Computed values

PBEsol run on AgAu3Al4S2Te6 (space group P1) finished: computed band gap = 1.19 eV
r2SCAN run on ordered ScP₀.₅As₀.₅ (space group R3̄m), (112̄0) surface, film thickness 7.5 Å finished: work function = 4.22 eV
r2SCAN run on FeSi-type RuSi (space group P2₁3), point defect Sc_{Ru}, 1/16 substitution finished: lattice constant a = 4.727 Å, mean distance from the doped site to its 13 nearest neighbours = 2.747 Å, change in volume per atom = 1.385 %
PET-MAD-S 1.6 (machine-learned potential) run on La8As4SbP3 (space group I4/mmm) finished: volume = 29.1 Å³ per atom
LDA run on Ge2STe (space group Pmc21), Ga substituting for Ge (next to 1 S), 1 in 16 (remark: doubtful: it includes the strain energy of another functional's geometry) finished: substitution energy = -0.04 eV
PBEsol run on NdP (space group Fm3̄m), (001) surface, film thickness 11.5 Å finished: largest spin moment on one atom = 3.062 μB
HSE12s run on Y₄BiAs₂Se (space group P2/m) finished: density of states within about 0.4 eV of the Fermi level = 0.239 states/eV per atom
r2SCAN run on In₄Ga₂SbP₅ (space group C2/m) finished: density = 5.876 g/cm³, mean distance to the nearest neighbour = 2.632 Å, lattice constant a = 6.684 Å, lattice constant b = 11.84 Å, lattice constant c = 6.664 Å, β of the conventional cell = 110.3 °